crystal	space group	system	theory	length of the H–Ge bond at the defect center in a supercell of 64 lattice sites with single-k-point sampling [angstrom]
zinc blende Si0.5Ge0.5	#216	V_Si–H_i, alloy with long-range order, defect charge 0, defect symmetry Cs	RPBE at r²SCAN's lattice	1.555